Computed values

lead zirconium sulfide (Pb3Zr2S7) (I4/mmm, No. 139) | PBEsol | ΔEf -0.88 eV per atom
Ruddlesden–Popper LiLaTiO4, -2.25% biaxial strain in (001), no Poisson relaxation | PBE | calculated bandgap 2.39 eV
SnGe10Si (Pm), +2.25% shear strain between [001] and [010] | LDA | electronic DOS in a window of about ±0.4 eV centered on the Fermi energy 0.059 states/eV per atom | E(ε) − E(0) 1.539 meV per atom | shear stress σs 0.959 GPa
potassium lanthanum hafnium oxide (KLaHf2O6) (P4/mmm, No. 123), under an applied pressure of 6 GPa | PBEsol+D3(BJ)-ATM | mean atomic volume 13.1 Å3/atom
scandium indium gallium oxide (Sc2InGaO6) (P-6m2, No. 187) | PBEsol | hole eff. mass (directional harmonic avg.) 1.183 m0
Mg6S5Se (P3m1, No. 156), +1% (10-10) biaxial strain | PBEsol | CBM effective mass 0.24 m0
CrTi4NbN6 (P-3m1) | PBEsol | ΔEf -1.60 eV per atom
lithium bromide (LiBr) (Fm-3m, No. 225), constrained to the LiCl lattice | GW (G0W0@PBE) | calculated smallest direct gap 8.293 eV [measured: unstrained LiBr (rock salt, Fm-3m): band gap = 7.6 eV (mostly low-temperature values)]